* PbSnSe2 [P4/mmm], +1.6% biaxial strain in the (001) plane, other dimensions held: r²SCAN mean distance to the nearest neighbour 3.050 Å, shortest distance from Pb to its first shell of neighbours 3.050 Å, longest distance from Pb to its first shell of neighbours 3.102 Å